Simulation summary

aqueous conversion of [Mn(H3SiO4)2(H2O)4] (octahedral, sextet, ligand bound by 2 O, protonated at O ×6) to [Mn(H3SiO4)2(H2O)3] (trigonal bipyramidal, sextet, ligand bound by 2 O, protonated at O ×6), balanced by liquid water; ligand, in any protonation state: silicate; PBE0-D3(BJ)/SMD//B3LYP-D4 with no outer waters (remark: not checked against measurements); standard Gibbs energy change at 25 °C -1.8 kJ/mol
aqueous conversion of [Au(C10H13N2O8)(OH)]⁻ (distorted square pyramidal, singlet, ligand bound by 2 amine N and 2 carboxyl O, protonated at carboxyl O) to [Au(C10H12N2O8)]⁻ (square planar, singlet, ligand bound by 2 amine N and 2 carboxyl O), balanced by liquid water; ligand, in any protonation state: ethylenediaminetetraacetate; r²SCAN-D4/SMD//B3LYP-D4 with no outer waters (remark: not checked against measurements); standard Gibbs energy change at 25 °C -7.5 kJ/mol
the aqueous conversion of [Bi(CH3N5)(OH)2(H2O)3]⁺ (distorted octahedral, singlet, ligand bound by 1 ring N, protonated at ring N) to [Bi(CH3N5)(OH)2(H2O)2]⁺ (square pyramidal, singlet, ligand bound by 1 ring N, protonated at ring N), balanced by liquid water; ligand, in any protonation state: 5-aminotetrazolate; ωB97M-V/SMD//B3LYP-D4 with no outer waters (remark: not checked against measurements); standard Gibbs energy change at 25 °C -12.2 kJ/mol
aqueous conversion of [Cd(C2H7O7P2)(H2O)4]⁺ (octahedral, singlet, ligand bound by 1 alcohol OH and 1 phosphoryl O, protonated at coordinated alcohol O and phosphoryl O ×3) to [Cd(C2H7O7P2)(H2O)5]⁺ (octahedral, singlet, ligand bound by 1 phosphoryl O, protonated at alcohol O and phosphoryl O ×3), balanced by liquid water; ligand, in any protonation state: 1-hydroxyethane-1,1-diphosphonate; LC-ωPBE-D3(BJ)/SMD//B3LYP-D4 with no outer waters (remark: not checked against measurements); standard Gibbs energy change at 25 °C 9.5 kJ/mol
the aqueous conversion of [RuO2(C2O4)(H2O)] (trigonal bipyramidal, triplet, ligand bound by 2 carboxyl O) to [RuO(C2O4)(OH)2] (square pyramidal, singlet, ligand bound by 2 carboxyl O), balanced by liquid water; ligand, in any protonation state: oxalate; LC-ωPBE-D3(BJ)/SMD//B3LYP-D4 with no outer waters (remark: not checked against measurements); standard Gibbs energy change at 25 °C 2.1 kJ/mol
the aqueous conversion of [Pb(C2H7NO)(OH)]⁺ (distorted trigonal pyramidal, singlet, ligand bound by 1 alcohol OH and 1 amine N, protonated at coordinated alcohol O) to [Pb(C2H7NO)(OH)(H2O)]⁺ (trigonal pyramidal, singlet, ligand bound by 1 amine N, protonated at alcohol O), balanced by liquid water; ligand, in any protonation state: ethanolamine; PBE0-D3(BJ)/SMD//B3LYP-D4 with no outer waters (remark: not checked against measurements); standard Gibbs energy change at 25 °C 2.6 kJ/mol
aqueous conversion of [Ti(C2H4NO2)(OH)(H2O)3]²⁺ (distorted octahedral, singlet, ligand bound by 1 O on N and 1 carbonyl O, protonated at amide N) to [Ti(C2H4NO2)(OH)(H2O)4]²⁺ (pentagonal bipyramidal, singlet, ligand bound by 1 O on N and 1 carbonyl O, protonated at amide N), balanced by liquid water; ligand, in any protonation state: acetohydroxamate; r²SCAN-D4/SMD//B3LYP-D4 with no outer waters (remark: not checked against measurements); standard Gibbs energy change at 25 °C 4.3 kJ/mol
aqueous conversion of [Ge(C6H4O2)(H2O)] (trigonal pyramidal, singlet, ligand bound by 2 phenolic O) to [Ge(C6H4O2)] (bent, singlet, ligand bound by 2 phenolic O), balanced by liquid water; ligand, in any protonation state: catecholate; ωB97M-V/SMD//B3LYP-D4 with no outer waters (remark: not checked against measurements); standard Gibbs energy change at 25 °C 9.0 kJ/mol
aqueous conversion of [La(SO4)2(H2O)7]⁻ (capped square antiprismatic, singlet, ligand bound by 2 sulfuryl O) to [La(SO4)2(H2O)5]⁻ (capped trigonal prismatic, singlet, ligand bound by 2 sulfuryl O), balanced by liquid water; ligand, in any protonation state: sulfate; ωB97M-V/SMD//B3LYP-D4 with no outer waters (remark: not checked against measurements); standard Gibbs energy change at 25 °C -2.2 kJ/mol
the aqueous conversion of [Ni(C2H3O2)3(H2O)3]⁻ (octahedral, triplet, ligand bound by 3 carboxyl O) to [Ni(C2H3O2)3(H2O)]⁻ (octahedral, triplet, ligand bound by 5 carboxyl O), balanced by liquid water; ligand, in any protonation state: acetate; LC-ωPBE-D3(BJ)/SMD//B3LYP-D4 with no outer waters (remark: not checked against measurements); standard Gibbs energy change at 25 °C -12.8 kJ/mol
aqueous conversion of [VO(C3H2O4)(H2O)3] (distorted octahedral, doublet, ligand bound by 2 carboxyl O) to [VO(C3H2O4)(H2O)2] (square pyramidal, doublet, ligand bound by 2 carboxyl O), balanced by liquid water; ligand, in any protonation state: malonate; LC-ωPBE-D3(BJ)/SMD//B3LYP-D4 with no outer waters (remark: not checked against measurements); standard Gibbs energy change at 25 °C -1.5 kJ/mol
aqueous conversion of [Hf(C6H12NO3)(OH)(H2O)2] (capped octahedral, singlet, ligand bound by 3 alcohol O and 1 amine N) to [Hf(C6H12NO3)(OH)(H2O)] (octahedral, singlet, ligand bound by 3 alcohol O and 1 amine N), balanced by liquid water; ligand, in any protonation state: triethanolamine; ωB97M-V/SMD//B3LYP-D4 with no outer waters (remark: not checked against measurements); standard Gibbs energy change at 25 °C 1.9 kJ/mol
aqueous conversion of [Sc(H3SiO4)(OH)(H2O)4]⁺ (octahedral, singlet, ligand bound by 1 O, protonated at O ×3) to [Sc(H3SiO4)(OH)(H2O)5]⁺ (pentagonal bipyramidal, singlet, ligand bound by 1 O, protonated at O ×3), balanced by liquid water; ligand, in any protonation state: silicate; r²SCAN-D4/SMD//B3LYP-D4 with no outer waters (remark: not checked against measurements; a structure keeps a stray imaginary mode); standard Gibbs energy change at 25 °C 12.4 kJ/mol
aqueous conversion of [Co(C2H8N2)3]²⁺ (octahedral, quartet, ligand bound by 6 amine N) to [Co(C2H8N2)3]²⁺ (octahedral, doublet, ligand bound by 6 amine N), ligand, in any protonation state: ethylenediamine; r²SCAN-D4/SMD//B3LYP-D4 with no outer waters (remark: not checked against measurements); standard Gibbs energy change at 25 °C 13.6 kJ/mol
aqueous conversion of [Ce(C2O4)(H2O)7]⁺ (capped square antiprismatic, doublet, ligand bound by 2 carboxyl O) to [Ce(C2O4)(H2O)5]⁺ (capped trigonal prismatic, doublet, ligand bound by 2 carboxyl O), balanced by liquid water; ligand, in any protonation state: oxalate; r²SCAN-D4/SMD//B3LYP-D4 with no outer waters (remark: not checked against measurements; Ce's f orbital was held fixed, which can move it by several kJ/mol); standard Gibbs energy change at 25 °C 8.9 kJ/mol
the aqueous conversion of [Bi(NO3)(OH)(H2O)5]⁺ (pentagonal bipyramidal, singlet, ligand bound by 1 O) to [Bi(NO3)(OH)(H2O)4]⁺ (pentagonal pyramidal, singlet, ligand bound by 1 O), balanced by liquid water; ligand, in any protonation state: nitrate; ωB97M-V/SMD//B3LYP-D4 with 12 explicit outer waters and a learned potential's vibrations (remark: not checked against measurements; unsure by about 10 kJ/mol; a species may have a lower form); standard Gibbs energy change at 25 °C 3.0 kJ/mol
the aqueous conversion of [Zr(C6H5O3)(OH)3(H2O)] (distorted octahedral, singlet, ligand bound by 1 carbonyl O and 1 phenolic O) to [Zr(C6H5O3)(OH)3] (trigonal bipyramidal, singlet, ligand bound by 1 carbonyl O and 1 phenolic O), balanced by liquid water; ligand, in any protonation state: maltolate; ωB97M-V/SMD//B3LYP-D4 with no outer waters (remark: not checked against measurements); standard Gibbs energy change at 25 °C 14.0 kJ/mol
aqueous conversion of [AgBr(H2O)2] (distorted T-shaped, singlet) to [AgBr(H2O)] (linear, singlet), equation balanced using liquid H2O; LC-ωPBE-D3(BJ)/SMD//B3LYP-D4 with no outer waters (remark: not checked against measurements); standard Gibbs energy change at 25 °C -6.3 kJ/mol
aqueous conversion of [Cu(C5H7O2)2(H2O)2] (octahedral, doublet, ligand bound by 4 carbonyl O) to [Cu(C5H7O2)2] (square planar, doublet, ligand bound by 4 carbonyl O), balanced by liquid water; ligand, in any protonation state: acetylacetonate; LC-ωPBE-D3(BJ)/SMD//B3LYP-D4 with no outer waters (remark: not checked against measurements); standard Gibbs energy change at 25 °C -14.7 kJ/mol
aqueous conversion of [Pb(C3H4N2)2(H2O)2]²⁺ (distorted seesaw, singlet, ligand bound by 2 ring N, protonated at ring N ×2) to [Pb(C3H4N2)2(H2O)]²⁺ (trigonal pyramidal, singlet, ligand bound by 2 ring N, protonated at ring N ×2), balanced by liquid water; ligand, in any protonation state: imidazole; PBE0-D3(BJ)/SMD//B3LYP-D4 with no outer waters (remark: not checked against measurements); standard Gibbs energy change at 25 °C -3.0 kJ/mol
aqueous conversion of [Pb(C6H4O7)(H2O)]²⁻ (distorted seesaw, singlet, ligand bound by 1 alcohol O and 2 carboxyl O) to [Pb(C6H4O7)]²⁻ (trigonal pyramidal, singlet, ligand bound by 1 alcohol O and 2 carboxyl O), balanced by liquid water; ligand, in any protonation state: citrate; ωB97M-V/SMD//B3LYP-D4 with no outer waters (remark: not checked against measurements); standard Gibbs energy change at 25 °C -2.3 kJ/mol
the aqueous conversion of [Ta(C6H5O3)(OH)4] (distorted octahedral, singlet, ligand bound by 1 carbonyl O and 1 phenolic O) to [TaO(C6H5O3)(OH)2] (square pyramidal, singlet, ligand bound by 1 carbonyl O and 1 phenolic O), balanced by liquid water; ligand, in any protonation state: maltolate; r²SCAN-D4/SMD//B3LYP-D4 with no outer waters (remark: not checked against measurements); standard Gibbs energy change at 25 °C 19.3 kJ/mol
aqueous conversion of [Ce(C2H5NO2)2(OH)2(H2O)4]²⁺ (dodecahedral, singlet, ligand bound by 2 carboxyl O, protonated at amine N ×2) to [CeO(C2H5NO2)2(H2O)3]²⁺ (octahedral, singlet, ligand bound by 2 carboxyl O, protonated at amine N ×2), balanced by liquid water; ligand, in any protonation state: glycinate; LC-ωPBE-D3(BJ)/SMD//B3LYP-D4 with no outer waters (remark: not checked against measurements); standard Gibbs energy change at 25 °C -30.3 kJ/mol
aqueous conversion of [Cr(SO4)(OH)(H2O)4] (octahedral, quartet, ligand bound by 1 sulfuryl O) to [Cr(SO4)(OH)(H2O)3] (octahedral, quartet, ligand bound by 2 sulfuryl O), balanced by liquid water; ligand, in any protonation state: sulfate; r²SCAN-D4/SMD//B3LYP-D4 with no outer waters (remark: not checked against measurements); standard Gibbs energy change at 25 °C 14.4 kJ/mol
aqueous conversion of [Cd(C2H8N2)(OH)(H2O)2]⁺ (distorted trigonal bipyramidal, singlet, ligand bound by 2 amine N) to [Cd(C2H8N2)(OH)(H2O)]⁺ (tetrahedral, singlet, ligand bound by 2 amine N), balanced by liquid water; ligand, in any protonation state: ethylenediamine; ωB97M-V/SMD//B3LYP-D4 with no outer waters (remark: not checked against measurements); standard Gibbs energy change at 25 °C -2.4 kJ/mol
the aqueous conversion of [Ti(C2H3O2)2(OH)3]⁻ (distorted octahedral, singlet, ligand bound by 3 carboxyl O) to [TiO(C2H3O2)2(OH)]⁻ (octahedral, singlet, ligand bound by 4 carboxyl O), balanced by liquid water; ligand, in any protonation state: acetate; PBE0-D3(BJ)/SMD//B3LYP-D4 with no outer waters (remark: not checked against measurements); standard Gibbs energy change at 25 °C -1.5 kJ/mol
aqueous conversion of [Y(C6H6O7)(H2O)5]⁺ (square antiprismatic, singlet, ligand bound by 1 alcohol OH and 2 carboxyl O, protonated at carboxyl O and coordinated alcohol O) to [Y(C6H6O7)(H2O)4]⁺ (capped trigonal prismatic, singlet, ligand bound by 1 alcohol OH and 2 carboxyl O, protonated at carboxyl O and coordinated alcohol O), balanced by liquid water; ligand, in any protonation state: citrate; r²SCAN-D4/SMD//B3LYP-D4 with no outer waters (remark: not checked against measurements); standard Gibbs energy change at 25 °C 14.8 kJ/mol
aqueous conversion of [Ti(HPO4)2(OH)2(H2O)]²⁻ (distorted octahedral, singlet, ligand bound by 3 phosphoryl O, protonated at phosphoryl O ×2) to [Ti(HPO4)2(OH)2]²⁻ (trigonal bipyramidal, singlet, ligand bound by 3 phosphoryl O, protonated at phosphoryl O ×2), balanced by liquid water; ligand, in any protonation state: phosphate; r²SCAN-D4/SMD//B3LYP-D4 with no outer waters (remark: not checked against measurements); standard Gibbs energy change at 25 °C 0.3 kJ/mol
aqueous conversion of [Cd(C6H5O7)(OH)(H2O)]²⁻ (roughly trigonal bipyramidal, singlet, ligand bound by 1 alcohol OH and 2 carboxyl O, protonated at coordinated alcohol O) to [Cd(C6H5O7)(OH)]²⁻ (tetrahedral, singlet, ligand bound by 1 alcohol OH and 2 carboxyl O, protonated at coordinated alcohol O), balanced by liquid water; ligand, in any protonation state: citrate; LC-ωPBE-D3(BJ)/SMD//B3LYP-D4 with no outer waters (remark: not checked against measurements); standard Gibbs energy change at 25 °C -7.0 kJ/mol
aqueous conversion of [Fe(C7H4O3)(H2O)4]⁺ (octahedral, sextet, ligand bound by 1 carboxyl O and 1 phenolic O) to [Fe(C7H5O3)(OH)(H2O)3]⁺ (octahedral, sextet, ligand bound by 1 carboxyl O and 1 phenolic O, protonated at carboxyl O), balanced by liquid water; ligand, in any protonation state: salicylate; ωB97M-V/SMD//B3LYP-D4 with no outer waters (remark: not checked against measurements); standard Gibbs energy change at 25 °C 17.9 kJ/mol
the aqueous conversion of [Hg(C2H4NO2)(OH)(H2O)] (distorted seesaw, singlet, ligand bound by 1 amine N and 1 carboxyl O) to [Hg(C2H4NO2)(OH)(H2O)2] (seesaw, singlet, ligand bound by 1 amine N), balanced by liquid water; ligand, in any protonation state: glycinate; LC-ωPBE-D3(BJ)/SMD//B3LYP-D4 with no outer waters (remark: not checked against measurements); standard Gibbs energy change at 25 °C 25.2 kJ/mol